Calculated properties

| crystal | symmetry | method | ΔHf [eV/atom] |
|---|---|---|---|
| Cr2VTe6 | C2/m | r2SCAN+rVV10 | -0.39 |
| rhombohedral Ni₄P₃S₅ | R3, rhombohedral | r²SCAN | -0.40 |
| cubic CuAgSb | F-43m, cubic | r²SCAN | 0.04 |
| AcScRuO6 | P312 | r²SCAN | -2.52 |